{"formula": "Ge(001)-(2×1) with all other surface sites capped by H", "case": "reaction GeH4(g) → GeH3* + H* (dissociative adsorption) at the two atoms of one dimer (bare Ge and bare Ge), surface supercell of 2.56 nm²", "xc": "r2SCAN+rVV10", "interatomic distance of the newly created Ge-Ge bond in the reaction product [Å]": 2.42, "length of the newly formed H-Ge bond in the product [Å]": 1.54}
{"formula": "Si0.5Ge0.5(100)-(2×1), with one H on each dimer atom", "case": "reaction Ge2H6 → GeH2(GeH3)* + H* (opening one of the surface's Si-Ge bonds), 1.22 nm² cell", "xc": "r2SCAN+rVV10", "remark": "one random arrangement of the alloy", "length of the new Ge-Ge bond in the product [Å]": 2.42, "H–Si bond length of the newly formed bond in the product [Å]": 1.49}